| Crystal | Space group | Case | Theory | Remark | Result |
|---|---|---|---|---|---|
| β-phase Ga2O3(010) surface after hydroxylation, with areal densities of 5.8 nm⁻² for terminal OH and 5.8 nm⁻² for bridging OH | - | reaction O-H* + In(NMe2)3 → O-In(NMe2)2* + HNMe2 (first ligand exchange), 1.37 nm² surface cell | ωB97M-V//r²SCAN+rVV10 | r2SCAN+rVV10 missed its lab check on barriers; a barrierless path may exist | energy of the transition state above the separated reactants -1.71 eV; activation energy of the reverse reaction starting from the adsorbed products 0.03 eV |
| hydroxylated monoclinic HfO2(-111), with 2.3 terminal OH and 2.3 bridging OH per nm² | - | adsorbed product of the step O-H* + Ir(acac)3 → O-Ir(acac)2* + Hacac, coverage 0.76 per nm² | r²SCAN on r²SCAN+rVV10 geometries | the product may have lower forms | vacuum level (VL) shift due to the adsorbate, referenced to the adsorbate-free surface -0.95 eV |
| indium zinc oxide (amorphous, 1 In per 2 Zn) | - | O atom (neighbours Zn at 1.97 Å (which has 5 O), Zn at 2.03 Å (4 O), Zn at 2.04 Å (4 O), Zn at 2.06 Å (4 O), Zn at 2.50 Å (5 O); 2.85 Å from the defect) at an O vacancy holding one H (charge -1; as H on metal; the missing O was bonded to 4 Zn; nearest metals Zn at 1.7 Å, Zn at 1.8 Å, Zn at 2.3 Å, Zn at 3.2 Å and Zn at 3.4 Å) | r²SCAN | not checked against measurements; a learned potential made the glass; it may ionize in a larger cell; metals trap two of the electrons, and in HSE06 such forms are almost never as stable as charge +1; includes a lasting rearrangement of the glass; without the cell's charged background, about 0.2 eV higher per unit of positive charge; with the core hole its sign may differ | initial-state O 1s core-level binding energy shift relative to the O average in the defect-free film 0.23 eV; initial-state ΔBE(O 1s) vs. the same atom without the defect 0.30 eV |
| aluminium nitride | - | Ta-on-Al substitution, charge +1, spin 1/2, about Cs symmetry, nucleus: Al with 4 N at 1.88 to 1.91 Å, 3.26 Å from the atom with the most spin | DD-PBE0 on HSE06 geometries | the isotropic part lacks core polarization | a_iso(²⁷Al) 27.0 MHz; b(²⁷Al) = (A_∥ − A_iso)/2 2.29 MHz |
| zinc monoxide | - | Zn vacancy defect adjacent to a Cu-on-Zn substitution, total spin moment of 3 μB in the 0 charge state and 2 μB in the -1 charge state | HSE | a lower electronic state was found; the carrier changes its orbital on the way; such barriers missed their lab check, and real ones can be far lower | non-radiative electron-capture barrier by Marcus theory, starting from charge state 0 0.39 eV; Marcus barrier height for hole trapping at the defect with charge -1 0.00 eV |
| SiO2(101) (α-cristobalite, 4.9 single silanols/nm²) | - | band of the bend of OH bonded to Si (the higher in wavenumber of 2 such; one mode per cell) at the reacting site after the step O-Hf(C5H5)(OH)2* + H2O → O-Hf(OH)3* + CpH (earlier: HfCp(NMe2)3 binds at O-H and loses NMe2 as HNMe2, then H2O replaces the grafted group's NMe2 with OH, releasing HNMe2 (twice)), cell area 1.6 nm² | r²SCAN+rVV10 | not checked against measurements; the product may have lower forms | integrated IR absorption intensity per cell, polarised along the surface normal 39 km/mol |
| Si dangling bond with three Si back-bonds near the SiO2/Si0.75Ge0.25(001) interface, the Si0.75Ge0.25 strained to Si | - | 0.8 Å into the Si0.75Ge0.25 from interface 2, total charge +1, reaction: Si-F → bare Si + F in a nearby bond | r²SCAN | one path at one site in one model; the products have a lower arrangement; not checked against measurements | activation energy of the reverse reaction 0.61 eV |
| activated complex in the gas-phase protolytic reaction between Mo(CH2CHCH2)4 and CH3OH that yields Mo(CH2CHCH2)3(CH3O) and CH3CHCH2 | - | on the singlet potential energy surface | ωB97X-D3(BJ) | - | d(H–C) of the forming bond 1.33 Å; Mayer bond order (MBO) of the H–C bond being formed 0.60 |
| elementary step cyclo[C(CH3)CCCHCH(O)]* + O* -> cyclo[C(CH2)CCCHCH(O)]* + OH* on the Ir(100) surface | - | - | optB88-vdW//rev-vdW-DF2 | the same calculation in rev-vdW-DF2 missed its lab check | activation energy E_a (reference: reactants adsorbed separately) 1.05 eV |
| reaction H2* → 2 H* on Si-terminated IrSi(011) (axes b < a < c) precovered with 8.9 Cl per nm² | - | surface cell area 1.57 nm² | r²SCAN+rVV10//rev-vdW-DF2 | the same calculation in rev-vdW-DF2 missed its lab check on clean surfaces' barriers; it binds differently on the clean surface; the clean surface's value is doubtful; the top lies below the separated reactants or products | E_TS(covered) − E_TS(clean), both relative to the gas phase -0.60 eV |
| zinc-blende InSb | F-43m | Ir on In's site | DD-RSH-CAM | this method missed its lab check | highest stable charge state 1 e; lowest value of q among the stable charge states 0.00 e |
| tetragonal rutile tin(IV) oxide | - | Y-on-Sn substitution, charge 0, spin 1/2, about Cs symmetry, nucleus: Y with 6 O at 2.13 to 2.38 Å, part of the defect, 2.38 Å from the atom with the most spin | HSE | - | Voronoi atomic spin population ρ -0.005 electrons; s-projected spin magnetization within the atom's PAW sphere -0.001 electrons; l = 1 component of the spin population in the atom's PAW sphere -0.005 electrons; atomic d spin population ρ_d (PAW sphere) -0.006 electrons |
| unmodified TiC (100) surface | - | ordered monolayer of the thiol C12H26S (R-SH → RS* + ½ H2, R = dodecyl) | r²SCAN+rVV10 on rev-vdW-DF2 geometries | not checked against measurements; a small difference, which magnifies errors | differential reaction energy per molecule from 3.57 to 4.29 molecules/nm² (negative = favorable) -0.5 eV; differential reaction energy per molecule from 4.29 to 5.36 molecules/nm² (negative = favorable) -1.3 eV |
| outward N diffusion at stepped Ru(10-15) | - | 4.9 N/nm² adlayer (5/cell), weakest-bound atom, 2.15–4.3 Å deep → subsurface ≤ 2.15 Å deep, most stable site of each range, rest on the surface | r²SCAN+rVV10 on rescaled rev-vdW-DF2 geometries | not checked against measurements; not the effective barrier, as the route passes a lower minimum that would trap the atom | energy of the saddle point relative to the starting site, without zero-point energy 1.12 eV |
| tetragonal P42/nmc Hf0.5Zr0.5O2 with Sr and Ta substituting 6.25% and 12.5% of the cations, respectively | - | 0 GPa, Hf13Zr13Ta4Sr2O64 quasirandom supercell, single configuration | r²SCAN+rVV10 | this method missed its lab check; the tetragonal cell is distorted, and is tetragonal only on average | energy relative to the polar orthorhombic Pca2_1 phase 3.4 meV per formula unit |
| indium gallium oxide (amorphous, 2 In per 1 Ga) | - | In atom (bonded to 5 O; 3.22 Å from the defect) at an O vacancy (charge 0; the missing O was bonded to 3 In; nearest metals In at 1.7 Å, In at 2.0 Å, In at 2.2 Å, In at 3.2 Å and In at 3.3 Å) | HSE06 on r²SCAN geometries | such values missed their lab check, which had only other elements; a learned potential made the glass | ¹¹⁵In NQCC (C_Q) 423 MHz |
| bixbyite yttrium(III) oxide | - | N-on-O substitution adjacent to a Ca-on-Y substitution, charge +2, spin 1, on the Y site with 6 O at a mean 2.28 Å, about C1 symmetry, nucleus: Y with 6 O at 2.13 to 2.62 Å, 3.37 Å from the atom with the most spin | PBEsol on HSE06 geometries | the isotropic part lacks core polarization | ⁸⁹Y isotropic hyperfine coupling constant -3.13 MHz; axial component b of the ⁸⁹Y hyperfine tensor (where A∥ = a + 2b) -0.67 MHz |
| monoclinic zirconium oxide | P21/c | Ta-on-Zr substitution adjacent to a N-on-O substitution, charge +1, spin 1/2, on the O site with 3 Zr at a mean 2.09 Å, about C1 symmetry, nucleus: Zr with 6 O at 2.03 to 2.26 Å and 1 N at 2.25 Å, 2.25 Å from the atom with the most spin | PBEsol on HSE06 geometries | hardly checked against measurements for such a metal; this charge is never the stable one; the isotropic part lacks core polarization | b(⁹¹Zr) (axial hf coupling, A∥ = a + 2b) 0.37 MHz |
| diamond cubic Si | Fd-3m | As on Si's site next to interstitial Cl, net spin 0 μB at charge +2 and 1 μB at charge +1 | r²SCAN | one charge is never the lowest (negative U); the pair isn't bound at some charges; such barriers missed their lab check, and real ones can be far lower | non-radiative electron-capture barrier by Marcus theory, starting from charge state +2 0.12 eV; Marcus barrier height for hole trapping at the defect with charge +1 0.03 eV |
| amorphous In-Zn oxide (In:Zn = 2:1) | - | O atom (bonded to 4 In at 2.09 to 2.27 Å), defect-free, quenched sample 8 | LAK on r²SCAN geometries | such values missed their lab check; a learned potential made the glass | ¹⁷O quadrupolar coupling constant C_Q -1.54 MHz |
| zincblende zinc(II) sulfide | - | Ti-on-Zn substitution, total spin moment of 0 μB in the +2 charge state and 1 μB in the +1 charge state | HISS + one-dimensional multiphonon theory with HSE06 coupling | other routes probably dominate; such values missed their lab check badly, and real capture can be far faster | σ_p (direct multiphonon, 300 K, q = +1) 2e-22 cm² |
| amorphous mixed oxide of indium, gallium and zinc in the atomic proportions 1:3:2 | - | Ga atom (bonded to 4 O; 2.99 Å from the defect) at interstitial H (charge -1; as a hydroxyl; nearest metals Zn at 2.6 Å, Zn at 2.7 Å, Ga at 2.7 Å, In at 2.8 Å and Ga at 2.9 Å) | LAK on r²SCAN geometries | such values missed their lab check; a learned potential made the glass; metals trap two of the electrons, and in HSE06 such forms are almost never as stable as charge +1 | ⁷¹Ga NMR quadrupolar coupling parameter C_Q 13.8 MHz |
| Zn-Se bond oxidation in an aqueous medium with Br2 as the oxidizing agent (ZnSe represented by a Zn(OH)(H2O)2-SeH cluster) | - | 3 additional explicit water molecules, 1 M etchant, stepwise oxidation | PBE0-D3(BJ)/SMD//B3LYP-D4 | this method missed its lab check; in ωB97M-V/SMD it lies below a neighboring minimum, so is no barrier from that side; includes the metal's uptake of water; the metal may hold too few waters | Gibbs energy of the second transition state relative to the separated reactants (Zn-Se breaks and Br-Br breaks, 25 °C) -55.4 kJ/mol |
| bare GaN(10-10) | - | C atom (in C4H10AlO; bonded to H, O and 2 C) of reacted AlMe2(OiPr) (split into C4H10AlO (on Ga and N) and CH3 (on Ga)), coverage 1.01 per nm² | r²SCAN+rVV10 | other products may be lower | carbon–hydrogen bond length 1.09 Å; carbon–oxygen bond length 1.46 Å; shortest C–C bond 1.51 Å; max. C-C bond distance 1.52 Å; Δz above the uppermost heavy atom of the adsorbate-free surface 2.9 Å |
| clean Cu2O(111) slab | - | surface O atom (bonded to 3 Cu, and to C of the adsorbate; 0.2 Å below the adsorbate-free surface's top heavy atom) beside intact adsorbed hexafluoroacetylacetone (enol), adsorbed at an areal density of 0.81/nm² | r²SCAN+rVV10 | another termination may be more stable; the surface is metastable, as it has a lower form; includes a rearrangement of the slab; at best metastable, as a reacted form is lower | smallest bond length d(O–Cu) 1.87 Å; largest bond length d(O–Cu) 1.95 Å; interatomic distance of the O-C bond (substrate to adsorbate) 1.49 Å |
| amorphous In-Ga-Zn oxide (In:Ga:Zn = 4:1:1) | - | O atom (bonded to 4 In; 3.94 Å from the defect) at an O vacancy holding one H (charge +1; as H on metal; the missing O was bonded to 3 In; nearest metals In at 2.1 Å, In at 2.3 Å, In at 2.5 Å, In at 3.1 Å and In at 3.2 Å) | r²SCAN | such values missed their lab check; a learned potential made the glass | ¹⁷O quadrupolar coupling constant C_Q -2.14 MHz; quadrupolar asymmetry parameter η_Q 0.17 |
| amorphous In-Ga oxide (In:Ga = 1:5) | - | O atom (bonded to 3 Ga at 1.88 to 1.91 Å), defect-free, quenched sample 8 | r²SCAN with semicore states | such values missed their lab check; a learned potential made the glass | ¹⁷O quadrupolar coupling constant C_Q 5.75 MHz |
| aqueous cleavage of the Si-O bond of Si-OH at a corner of the cage Si4O6, whose other corners bear H (a cluster model of SiO2) by OH⁻ | - | with 3 extra explicit water molecules and 1 M etchant, via an associative route | PBE0-D3(BJ)/SMD//B3LYP-D4 | this method missed its lab check; the change with temperature is unreliable | log10 of the Eyring rate constant per bond (s⁻¹) at 80 °C and 1 M etchant 3.3 |
| the reaction CO2* → CO* + O* on Al/Co-terminated CoAl(110) precovered with 6.6 CO per nm² | - | 0.91 nm² cell | harmonic transition-state theory on RPBE//rev-vdW-DF2 | the layer rearranges into a higher form than its reference, and a lower one may exist; any barrier to entering the layer is left out | log10 of the unblocked reaction probability per gas-surface encounter at 300 °C (no blocking by the layer) -9.4 |
| uncoated rutile-phase TiO2(110) | - | ordered monolayer of the alcohol C4H10O (R-OH → RO* + H*, R = butyl, H* on a surface anion), packing density 5.23 molecules/nm², 2 per supercell | r²SCAN+rVV10 on rev-vdW-DF2 geometries | this kind of calculation missed its lab check; sensitive to the slab's thickness; such changes were mostly too negative; not every molecule is bonded to the surface; protons moved, so the layer isn't quite the equation's product | surface-dipole contribution to the work function change on coating (vacuum-level step, no band bending) -1.81 eV |
| gallium zinc oxide (amorphous, 2 Ga per 1 Zn) | - | O atom (bonded to 1 Ga and 2 Zn; 2.50 Å from the defect) at an O vacancy holding two H (charge 0; as two H on metals; the missing O was bonded to 2 Ga and 2 Zn; nearest metals Ga at 2.2 Å, Ga at 2.4 Å, Zn at 2.5 Å, Zn at 2.6 Å and Ga at 3.6 Å) | r²SCAN | such values missed their lab check; a learned potential made the glass | ¹⁷O quadrupolar coupling constant C_Q 5.31 MHz; quadrupolar asymmetry parameter η_Q 0.82 |
| CH2CN_ads → CHCN_ads + H_ads on aluminum-terminated NiAl(100) | - | - | r²SCAN+rVV10//rev-vdW-DF2 | the same calculation in rev-vdW-DF2 missed its lab check | E_TS − E_IS, with the adsorbed reactant as initial state 1.71 eV |